{"compound": "orthorhombic ZnCd2S3", "space_group": "#44", "system": "vacancy on the Zn sublattice", "method": "r2SCAN with HSE06 band edges", "remark": "further charges may be stable", "unpaired electrons (charge +2)": 0.00, "unpaired electrons (charge -1)": 1, "unpaired electrons (charge -2)": 0.00}
{"compound": "monoclinic ZrPO4F", "space_group": "#15", "system": "N incorporated on the O sublattice, Wyckoff position 8f (0.16, 0.01, 0.41)", "method": "r2SCAN with HSE06 band edges", "unpaired electrons (charge +1)": 2, "unpaired electrons (charge 0)": 1, "unpaired electrons (charge -1)": 0.00}
{"compound": "HfZrO4", "space_group": "P-1", "system": "interstitial O", "method": "r2SCAN with HSE06 band edges", "unpaired electrons (charge +2)": 0.00, "unpaired electrons (charge +1)": 1, "unpaired electrons (charge 0)": 0.00, "unpaired electrons (charge -2)": 0.00}
{"compound": "InP", "system": "interstitial B atom", "method": "r2SCAN+rVV10 with HSE06 band edges", "remark": "further charges may be stable", "unpaired electrons (charge +3)": 0.00, "unpaired electrons (charge +2)": 1, "unpaired electrons (charge +1)": 0.00, "unpaired electrons (charge 0)": 1}
{"compound": "chalcopyrite GaCuTe2", "space_group": "#122", "system": "native Ga interstitial", "method": "r2SCAN+rVV10 with HSE06 band edges", "unpaired electrons (charge +1)": 0.00, "unpaired electrons (charge 0)": 1, "unpaired electrons (charge -1)": 0.00}
{"compound": "monoclinic BeP2", "space_group": "#15", "system": "vacancy on the P sublattice, 4e site (0, 0.07, 0.25)", "method": "r2SCAN with HSE06 band edges", "remark": "further charges may be stable", "unpaired electrons (charge +1)": 0.00, "unpaired electrons (charge 0)": 1, "unpaired electrons (charge -1)": 0.00}
{"compound": "monoclinic Sr4SeS3", "space_group": "#12", "system": "native Sr interstitial", "method": "r2SCAN+rVV10 with HSE06 band edges", "remark": "further charges may be stable", "unpaired electrons (charge +2)": 0.00, "unpaired electrons (charge +1)": 1}
{"compound": "tetragonal BiOCl", "space_group": "#129", "system": "C incorporated on the O sublattice", "method": "r2SCAN+rVV10 with HSE06 band edges", "remark": "further charges may be stable", "unpaired electrons (charge +4)": 0.00, "unpaired electrons (charge +3)": 1, "unpaired electrons (charge +2)": 0.00, "unpaired electrons (charge -2)": 0.00}